MgWN2 in P63/mmc; RPA on RPBE's orbitals, for r2SCAN's lowest face; E_surf (RPA) 2.81 J/m²
tetragonal ZrOSe in P4/nmm, no. 129; RPA on RPBE's orbitals, for r2SCAN+rVV10's lowest face; E_surf (RPA) 0.39 J/m²
cubic InAlF6 in Fm-3m, no. 225; RPA on RPBE's orbitals, for r2SCAN's lowest face; E_surf (RPA) 0.93 J/m²
orthorhombic Sc2GaAs in Cmcm, no. 63; RPA on RPBE's orbitals, for r2SCAN's lowest face; E_surf (RPA) 0.94 J/m²
rhombohedral ScNbC2 in R-3m, no. 166; RPA on RPBE's orbitals, for r2SCAN+rVV10's lowest face; E_surf (RPA) 1.80 J/m²
rhombohedral Ti3Al2N2 in R-3m, no. 166; RPA on RPBE's orbitals, for r2SCAN+rVV10's lowest face; E_surf (RPA) 1.19 J/m²
orthorhombic TiTa3Pt8 in Amm2, no. 38; RPA on RPBE's orbitals, for r2SCAN's lowest face; E_surf (RPA) 2.22 J/m²
NaTaN2 in Pmmn; RPA on RPBE's orbitals, for r2SCAN+rVV10's lowest face; E_surf (RPA) 0.74 J/m²
V2Re in I4/mmm; RPA on RPBE's orbitals, for r2SCAN's lowest face; E_surf (RPA) 3.48 J/m²
cubic HfTi3C4 in Pm-3m, no. 221; RPA on RPBE's orbitals, for r2SCAN+rVV10's lowest face; E_surf (RPA) 2.01 J/m²
tetragonal beryllium silicon nitride in P-4m2, no. 115; RPA on RPBE's orbitals, for r2SCAN's lowest face; E_surf (RPA) 2.80 J/m²
orthorhombic Lu2RuAl in Amm2, no. 38; RPA on RPBE's orbitals, for r2SCAN's lowest face; E_surf (RPA) 1.21 J/m²